Calculated properties

Hg4S2SeTe [I-42m] by PBEsol → volume 28.4 Å³/atom
Co3NiTe4O4 [I4mm] by PBEsol → volume 17.3 Å³/atom
CuNiPdSi [I-4m2] by MACE-MPA-0 (machine-learned potential) → volume 12.3 Å³/atom
Sr3NF3 [Pm-3m] by PBEsol → volume 19.1 Å³/atom